amorphous SiO<sub>2</sub> film surface with an areal OH density of 4.1/nm², reaction CF3COOH → O2CCF3* + H* (opening one of the surface's Si-O bonds), 1.45 nm² surface unit cell, gas-phase pressure of 10 Pa by transition-state theory on r2SCAN+rVV10 (remark: this method missed its lab check on sticking probabilities; a lower path may exist; one patch of a glass that a learned potential made; the product can fall back, so it assumes a further step that takes 1 s; the slab has a lower form; with estimated vibrations) → log10 of the net rate per site in s⁻¹ at 150 °C, ignoring competing reactions -7.9, log10 of the net rate per site in s⁻¹ at 250 °C, ignoring competing reactions -9.0, log10 of the net rate per site in s⁻¹ at 350 °C, ignoring competing reactions -10.0, log10 of the net rate per site in s⁻¹ at 450 °C, ignoring competing reactions -10.7
freestanding Hf<sub>0.5</sub>Zr<sub>0.5</sub>O<sub>2</sub> membrane with (101) faces and 5 cation layers, derived from the tetragonal P42/nmc polymorph, 3 HCl adsorbed on each side of the slab per 45 Å² cell, Hf and Zr on alternating planes, indexed to a 3.6 × 3.6 × 5.2 Å bulk cell by one-shot HSE06 on r2SCAN+rVV10 orbitals and geometries (remark: not checked against measurements; it may have no barrier to the lower form; sensitive to the arrangement of H; only metastable; the k-mesh can miss a band edge) → ionisation energy on the higher-vacuum-level side 8.65 eV, ionisation energy on the lower-vacuum-level side 8.28 eV, electron affinity χ on the side with the higher vacuum level 3.47 eV, electron affinity of the surface with the lower vacuum level 3.10 eV, theoretical VBM–CBM gap (counting any surface states) 5.18 eV
reduced-density amorphous InGaZnO<sub>4</sub> (ρ = 5.53 g cm⁻³), O atom (bonded to 2 In and 1 Zn; 2.87 Å from the defect) at an O vacancy holding one H (charge +1; as H on metal; the missing O was bonded to 2 In and 1 Ga; nearest metals In at 2.0 Å, In at 2.2 Å, Ga at 2.9 Å, Ga at 3.1 Å and Zn at 3.2 Å) by r2SCAN meta-GGA (remark: not checked against measurements; a learned potential made the glass; without the cell's charged background, about 0.2 eV higher per unit of positive charge; with the core hole its sign may differ) → O 1s BE shift (initial state only) vs. mean O BE of the defect-free film 0.10 eV, initial-state O 1s core-level binding energy shift relative to the same atom in the defect-free structure 0.09 eV
clean tungsten (110) surface, reaction Mo(CO)6 → Mo(CO)5* + CO* at a full inhibitor layer of (dimethylamino)trimethylsilane (bound by SiMe3(NMe2) → SiC5H14N* + ½ H2; 2.0 per nm²), less one molecule per cell,, supercell area of 1.48 nm² by rev-vdW-DF2//r2SCAN+rVV10 (remark: not checked against measurements; other bonds change too) → reaction energy to the adsorbed products, relative to the separated reactants -5.51 eV
gaseous CoS, name: cobalt monosulfide by r2SCAN-D4//ωB97X-D3(BJ) (remark: not checked against measurements; a ground state's spin is unsure) → EA_adiab 1.65 eV, vertical detachment energy (VDE) of the anion 1.74 eV
amorphous Al<sub>2</sub>O<sub>3</sub> surface model (OH coverage = 7.2 nm⁻²), band of the antisymmetric C-H stretch of CH3 bonded to Si (6 modes per cell) at the reacting site after the step O-H* + SiMe3(NMe2) → O-SiMe3* + HNMe2, simulation cell of 1.1 nm² by r2SCAN+rVV10 (remark: such values missed their lab check in r2SCAN+rVV10; one small patch, and a learned potential made the glass; the product may have lower forms) → lower end of the band's harmonic frequency range 3080 cm⁻¹, highest harmonic normal-mode frequency within the band 3092 cm⁻¹
amorphous In-Ga oxide (In:Ga = 3:1), O atom (bonded to 4 In; 3.18 Å from the defect) at an O vacancy (charge +2; the missing O was bonded to 4 In; nearest metals In at 2.3 Å, In at 2.3 Å, In at 2.5 Å, In at 3.0 Å and In at 3.2 Å) by HSE06 on r2SCAN geometries (remark: such values missed their lab check; a learned potential made the glass; includes a lasting rearrangement of the glass) → C_Q(¹⁷O) 4.38 MHz
gaseous Ge(O)H, name: hydridooxogermanium by ωB97X-D3(BJ) → Ge Hirshfeld charge 0.41 e, O Hirshfeld charge -0.38 e, H Hirshfeld charge -0.02 e, Hirshfeld N<sub>α</sub> − N<sub>β</sub> for the Ge atom 0.44, Hirshfeld N<sub>α</sub> − N<sub>β</sub> for the O atom 0.37, Hirshfeld N<sub>α</sub> − N<sub>β</sub> for the H atom 0.19
CoSi (P213), neutral Si vacancy, removed Si referred to the pure element by r2SCAN+rVV10 on rescaled r2SCAN geometries (remark: not checked against measurements) → formation enthalpy 2.90 eV
CH<sub>3</sub>C(CH<sub>2</sub>)C(CH<sub>2</sub>)(CH<sub>3</sub>)O/Ru(10-11) by RPBE//rev-vdW-DF2 (remark: the same calculation in rev-vdW-DF2 missed its lab check) → formation energy taking CH<sub>4</sub>(g), H<sub>2</sub>O(g) and H<sub>2</sub>(g) as reference states 6.39 eV
aminated monoclinic HfO2(001), with 3.8 bridging NH2 and 3.8 bridging OH per nm², band of the wag of NH2 bonded to two Hf (mixed with the twist of NH2 bonded to two Hf; 4 modes per cell), simulation cell of 1.1 nm² by r2SCAN+rVV10 → proportion of the band due to the named motion 74 %
P-doped silica glass (PSG, atomic P/Si = 1/8, Si<sub>32</sub>P<sub>4</sub>O<sub>74</sub> supercell), reaction P-O + HCl → P-Cl + H-O of one molecule with one P-O bond, at a representative 1.57 Å P–O bond, attacked P coordinated by 4 O, leaving O by 1 P and 1 Si, P–O–Si angle 122° by r2SCAN+rVV10 (remark: this method missed its lab check on reaction energies; the glass is a bond-switching model; other bonds change too) → reaction Gibbs energy at 25 °C and 1 bar partial pressure of each gas 1.63 eV, reaction Gibbs energy at 400 °C and 1 bar partial pressure of each gas 2.20 eV, reaction Gibbs energy at 900 °C and 1 bar partial pressure of each gas 2.93 eV
pair of neutral Xe and Pt atoms in vacuum, lowest state identified, atoms colliding head-on, vs. initial relative kinetic energy by scalar-relativistic LDA (remark: not checked against measurements) → minimum approach distance at an energy of 300 eV 1.026 Å, minimum approach distance at an energy of 1000 eV 0.771 Å, minimum approach distance at an energy of 3000 eV 0.568 Å
amorphous In-Ga-Zn-O (In:Ga:Zn = 5:1:6), In atom (with a share of the trapped electrons; neighbours O at 2.18, 2.19 and 2.21 Å; nearest metal Zn at 2.62 Å; 5.62 Å from the defect) at interstitial H (charge -1; as a hydroxyl; nearest metals Zn at 2.3 Å, Zn at 2.3 Å, Zn at 2.5 Å, In at 2.6 Å and Ga at 2.7 Å) by LAK on r2SCAN geometries (remark: such values missed their lab check, which had only other elements; a learned potential made the glass; it may ionize in a larger cell; metals trap two of the electrons, and in HSE06 such forms are almost never as stable as charge +1; includes a lasting rearrangement of the glass) → ¹¹⁵In quadrupolar coupling constant C_Q 317 MHz, η<sub>Q</sub> 0.64
the gas-phase dissociative electron attachment e⁻ + GeF4(OMe2) → GeF3(OMe2) + F⁻ by r2SCAN-D4//ωB97X-D3(BJ) (remark: not checked against measurements) → minimum energy thermochemically required for the reaction at 0 K 1.86 eV
gas-phase electron-impact dissociative ionization SiCl<sub>2</sub>(NCO) + e⁻ → NCO⁺ + SiCl<sub>2</sub> + 2e⁻ by PBE0-D3(BJ)//ωB97X-D3(BJ) (remark: not checked against measurements) → minimum energy thermochemically required for the reaction at 0 K 15.02 eV
wurtzite zinc monoxide (P6<sub>3</sub>mc, #186), complex of Li on the Zn site and H in an interstitial position, charge 0, C3v symmetry, local vibrational mode: the 3rd highest of 5, shared by the defect's Li and H, 2-fold degenerate by r2SCAN meta-GGA (remark: may lie within the host's longitudinal optical band) → mode kinetic energy fraction on the defect Li 0.40, mode kinetic energy fraction on the defect H 0.14, proportion of the vibrational mode's kinetic energy carried by an O neighbour 1.87 Å away from the Li of the defect (greater share of 2 such neighbours) 0.11, mode kinetic energy fraction on O at 1.88 Å from the defect's Li 0.10, fractional contribution to the mode's kinetic energy from the smaller contributor of 2 oxygen atoms 1.87 Å from the defect's lithium 0.10, mode kinetic energy fraction on O at 0.97 Å from the defect's H 0.04
gas-phase reaction Si(tBu)(OMe)3 → SiH(OMe)3 + Me2C=CH2 by ωB97M-V//PBE0-D3(BJ) (remark: not checked against measurements) → enthalpy of activation, ΔH‡, at T = 298 K for one step 340.5 kJ/mol, Gibbs free energy of activation at 298 K and 1 bar (one step) 346 kJ/mol, Gibbs free energy of activation at 500 K and 1 bar (one step) 349 kJ/mol, Gibbs free energy of activation at 700 K and 1 bar (one step) 352 kJ/mol
gaseous ZrF2Cl, name: chlorodifluorozirconium by ωB97M-V//ωB97X-D3(BJ) (remark: not checked against measurements) → IP_ad 7.91 eV, electron affinity at the fixed neutral geometry 1.08 eV, EA_adiab 1.15 eV, vertical detachment energy (VDE) of the anion 1.21 eV
reaction Al(acac)(CH3)* → Al(CH3)* + acac* on Cu(111), acac: acetylacetonate by harmonic transition-state theory on r2SCAN+rVV10//rev-vdW-DF2 (remark: the same calculation in rev-vdW-DF2 missed its lab check on barriers) → log10 k<sub>fwd</sub> (s⁻¹) at 200 °C -6.1, log10 k<sub>fwd</sub> (s⁻¹) at 300 °C -2.7, log10 k<sub>fwd</sub> (s⁻¹) at 400 °C -0.3, log10 of the reverse reaction rate per site in s⁻¹ at unit coverages and 300 °C 11.6
Sc,F-codoped polar orthorhombic ZrO<sub>2</sub> (Pca2₁) with Sc on 12.5% of cation sites and F on 6.25% of anion sites, σ = 0, single SQS configuration, Zr<sub>28</sub>Sc<sub>4</sub>O<sub>60</sub>F<sub>4</sub> by DFT-LDA (remark: not checked against measurements) → a lattice parameter 5.202 Å, b-axis lattice constant 5.010 Å, c-axis lattice constant 5.038 Å
amorphous oxide of In and Ga in the atomic ratio 1:2, In atom (bonded to 6 O; 3.86 Å from the defect) at an O vacancy (charge +2; the missing O was bonded to 1 In and 2 Ga; nearest metals Ga at 2.1 Å, In at 2.1 Å, Ga at 2.2 Å, Ga at 2.6 Å and Ga at 3.4 Å) by r2SCAN meta-GGA (remark: such values missed their lab check, which had only other elements; a learned potential made the glass; includes a lasting rearrangement of the glass) → ¹¹⁵In quadrupolar coupling constant C_Q 107 MHz, η<sub>Q</sub> 0.67
V_O near the a-HfO<sub>2</sub>/a-Al<sub>2</sub>O<sub>3</sub> interface, at a depth of 0.3 Å in amorphous Al<sub>2</sub>O<sub>3</sub> from interface 2, with 1 Al and 2 Hf nearest neighbors by r2SCAN meta-GGA (remark: one site in one model; the glass itself may hold the carrier; the defect moves or rebonds away from this site; not converged with the cell's size; a lower structure may be missing; the same calculation in HSE06 missed its lab check) → thermodynamic charge-state transition energy (+2/0) measured from the valence band top of amorphous HfO<sub>2</sub> 3.99 eV
wz-CoO(0001) with 5.7 bridging OH nm⁻², as a model of the native oxide on cobalt, reaction Ru(EtCp)2 → C14H17Ru* + H* (by C-H scission, and then H2O leaves to the gas; Ru(EtCp)2 = bis(ethylcyclopentadienyl)ruthenium) at a full inhibitor layer of acetylacetone (enol) (bound by Hacac + OH* → C5H7O2* + H2O; 2.8 per nm²), 1.40 nm² surface unit cell, gas-phase pressure of 10 Pa by transition-state theory on r2SCAN+rVV10 (remark: not checked against measurements; from a constrained structure, not a true saddle; other bonds change too; the highest top is that of the by-product's leaving; the true top may be higher; with estimated vibrations) → activation energy of the reaction from the adsorbed state, from the local Arrhenius slope at 250 °C 3.25 eV, log10 of the first-order pre-exponential factor for reaction of the adsorbed species in s⁻¹ at 250 °C 13.2, log k (base 10, k in s⁻¹) for the surface reaction from the adsorbed state at 250 °C -18.1, log10 of the fraction of impinging molecules that react at 250 °C -29.7
Mo(N(CH3)2) adsorbed on Mo/N-terminated β-Mo2N(001) by rev-vdW-DF2 (remark: this method missed its lab check) → formation energy w.r.t. Mo(s) + CH<sub>4</sub>(g) + NH<sub>3</sub>(g) + H<sub>2</sub>(g) 2.30 eV
amorphous TiO<sub>2</sub> film surface with an areal OH density of 4.1/nm², reaction O-H* + RuCpEt(CO)2 → O-Ru(C5H5)(CO)2* + C2H6 (RuCpEt(CO)2 = dicarbonyl(cyclopentadienyl)(ethyl)ruthenium), supercell area of 1.46 nm² by rev-vdW-DF2//r2SCAN+rVV10 (remark: r2SCAN+rVV10 missed its lab check on barriers; one patch of a glass that a learned potential made) → ΔE‡ (from the adsorbed state) 1.03 eV, TS energy relative to separated reactants 0.21 eV
SiH<sub>2</sub>N(CH<sub>3</sub>)<sub>2</sub>(a) → SiHN(CH<sub>3</sub>)<sub>2</sub>(a) + H(a) step on the C49-TiSi<sub>2</sub>(021) slab terminated by Si (bulk cell with a < c < b) by rev-vdW-DF2 (remark: not checked against measurements) → ΔE<sub>r</sub> (each adsorbed species calculated separately) -0.31 eV
P42/mnm SnO<sub>2</sub> with [Bi_Sn] = 1.1×10²¹ cm⁻³ (4.17% of Sn sites), host at its undoped r2SCAN lattice constants, with an ordered array of neutral impurities by r2SCAN meta-GGA (remark: not checked against measurements) → mean lattice strain Δa/a on cell relaxation 0.359 %, lattice strain parallel to c on releasing the cell constraint 0.418 %, linear strain transverse to c on releasing the cell constraint 0.330 %, solute lattice expansion coefficient (linear strain per solute number density) 3.12 Å^3, theoretical lattice-strain contribution to the doping-induced band gap change -0.127 eV
NbRhP (Pnma, #62), r2SCAN cell and atomic positions, with c > a > b by LAK → G/A (ballistic) across (001) 0.432 ×10¹⁵ S/m², G/A (ballistic) across (100) 0.439 ×10¹⁵ S/m², G/A (ballistic) across (010) 0.511 ×10¹⁵ S/m², G/A (ballistic) across (110) 0.487 ×10¹⁵ S/m², G/A (ballistic) across (101) 0.433 ×10¹⁵ S/m², G/A (ballistic) across (011) 0.495 ×10¹⁵ S/m²
polar orthorhombic (Pca21) Hf0.5Zr0.5O2 with Ca on 3.12% of the cation sites and compensating vacancies on 1.56% of the O sites, (001) film at 0% biaxial strain, one quasi-random Zr16Hf15CaO63 cell, uniform polarization reversal through the tetragonal structure by r2SCAN meta-GGA (remark: not checked against measurements) → barrier height for polarization switching 49.7 meV per formula unit, end-point energy difference of the switching path (final minus initial) at fixed dopant arrangement 16.6 meV per formula unit, ferroelectric polarization P<sub>s</sub> along c, half of the total reversal 2P_s 47.2 μC cm⁻²
gaseous Hf(NCO), name: (isocyanato)hafnium by binary-encounter-Bethe (BEB) theory on Hartree-Fock orbitals with an ωB97M-V threshold (remark: not checked against measurements; its ionization threshold is unsure; Hartree-Fock's electronic state may differ from DFT's) → total electron impact ionisation cross-section at 8 eV 0.357 Å², total electron impact ionisation cross-section at 10 eV 1.43 Å², total electron impact ionisation cross-section at 12 eV 2.37 Å², total electron impact ionisation cross-section at 15 eV 3.77 Å², total electron impact ionisation cross-section at 20 eV 5.53 Å², total electron impact ionisation cross-section at 30 eV 7.84 Å²
amorphous WO<sub>3</sub> with an OH density of 4.1 nm⁻², as a model of native W oxide, reaction O-H* + Ru(EtCp)2 → O-Ru(EtCp)* + EtCpH (Ru(EtCp)2 = bis(ethylcyclopentadienyl)ruthenium) at a full inhibitor layer of acetic acid (bound by AcOH + OH* → C2H3O2* + H2O; 3.4 per nm²), less one molecule per cell,, 1.46 nm² surface unit cell, gas-phase pressure of 10 Pa by transition-state theory on HSE06-D3(BJ)//r2SCAN+rVV10 (remark: not checked against measurements; from a constrained structure, not a true saddle; its electronic state is in doubt; one patch of a glass that a learned potential made; with estimated vibrations) → activation energy of the reaction from the adsorbed state, from the local Arrhenius slope at 250 °C 1.70 eV, log k (base 10, k in s⁻¹) for the surface reaction from the adsorbed state at 250 °C -3.2